DFT results

K2TlTaSe4 (I-42m) was studied in PBEsol (remark: doubtful), where its m_h* (harmonic average over directions) equals 0.833 m_0.
Within HSE06, LiHfPtIn (F-43m) is found to have a computed band gap of 1.44 eV.
CuScSe2 (P4/mmm) was studied in LDA, where its computed band gap equals 0.00 eV.
AlB2-type MgB2 was studied in WC (remark: without LO-TO splitting), where its highest optical phonon frequency at Γ equals 684 cm-1.
Within PBEsol, Al3NPAs (P3m1) ((11-20)-plane biaxial strain: +1%, cell clamped out of plane) is found to have a strain energy per atom of 2.369 meV atom⁻¹ and an average in-plane stress (tensile positive) of 2.191 GPa.
Within HSE06, YAgSn2S4 (P2/m) is found to have a computed minimum vertical band gap of 1.341 eV.
Na4AuIBrCl (P2/m) ([001] axis strained uniaxially by +1.6%) was studied in HSE06, where its computed minimum vertical band gap equals 2.849 eV.
In experiments on Li3Bi (Fm-3m), a = 6.721 Å (cubic BiF3 type) and the density is 4.98 g/cm³ (cubic). Within PBEsol, cubic Li3Bi is found to have a unit cell dimension a of 6.645 Å, a ρ of 5.202 g cm⁻³, an average nearest-neighbor distance ⟨d_NN⟩ of 2.877 Å and a mean separation ⟨d⟩ between bismuth and its 8 closest neighbors of 2.877 Å.
Within PBEsol, TiNbCoSi2 (I-4m2) (at 5 GPa) is found to have a D(E) averaged from about 0.2 eV below to about 0.2 eV above E_F of 0.889 states/eV per atom, a near-E_F spin polarization of 8.20 % and a largest on-site spin moment of 1.006 μ_B.
KZrAsO5 (C2/c) was studied in LDA (remark: doubtful: it includes the strain energy of another functional's geometry), where its formation enthalpy equals -2.58 eV atom⁻¹.
VRh (Cmcm) was studied in HSEsol, where its computed band gap equals 0.00 eV.
Zr4AgGa (I422) ([100] axis strained uniaxially by -0.8%) was studied in MACE-MPA-0 (machine-learned potential), where its volume equals 21.2 Å3/atom.